Crystal & Space group & Functional & Formation energy [eV/atom] \\
\hline
YGeRuO$_{6}$ & P312 & r2SCAN meta-GGA & -2.15 \\
Sc$_{2}$N & R-3m & r2SCAN meta-GGA & -1.42 \\
Tc$_{2}$LaLiO$_{6}$ & R3 & HSE06 hybrid DFT & -2.17 \\
Ba2CuCoN2 & P42/mnm & r2SCAN meta-GGA & -0.43 \\
HgAu$_{2}$Cs$_{2}$ & I4/mmm & r2SCAN meta-GGA & -0.21 \\
Be$_{2}$RhMn & Fm-3m & r2SCAN meta-GGA & -0.49 \\
AgMoPO4F2 & P-1 & r2SCAN+rVV10 & -2.12 \\
Li$_{5}$N & C2/m & r2SCAN meta-GGA & -0.29 \\
Hf1 O5 Sn1 Zr1 & No. 62 & r2SCAN+rVV10 & -3.17 \\
ZrSeF$_{2}$ & Pnma & r2SCAN+rVV10 & -3.06 \\
Ti$_{2}$Mn$_{3}$CdO$_{8}$ & Imm2 & HSE06 hybrid DFT & -2.36 \\
V8WGe & Amm2 & r2SCAN meta-GGA & -0.13 \\
VGa$_{3}$O$_{7}$ & C2 & r2SCAN meta-GGA & -2.16 \\
Ca$_{5}$B$_{3}$O$_{9}$F & Cm & r2SCAN meta-GGA & -3.23 \\
HfPdO$_{4}$ & P2$_{1}$/c & r2SCAN meta-GGA & -2.05 \\
V$_{9}$Fe$_{10}$O$_{30}$ & P1 & r2SCAN+U & -2.06 \\
KDy2AlO5 & I4/mcm & r2SCAN meta-GGA & -3.32 \\
Al$_{3}$Si$_{4}$Sb$_{3}$ & Pm & r2SCAN+rVV10 & -0.09 \\
WPtCl$_{6}$ & C2/m & r2SCAN+rVV10 & -0.90 \\
PdB$_{3}$ & P-3m1 & r2SCAN meta-GGA & -0.01 \\
BiYSr$_{2}$Se$_{5}$ & P4/mmm & r2SCAN meta-GGA & -1.54 \\
SnAl$_{2}$ZnO$_{5}$ & P2$_{1}$ & r2SCAN+rVV10 & -2.42 \\
TlRb$_{7}$Ge$_{7}$SiTe$_{12}$ & R3 & r2SCAN+rVV10 & -0.49 \\
CuGe$_{2}$Sb$_{2}$ & R3 & r2SCAN+rVV10 & 0.15 \\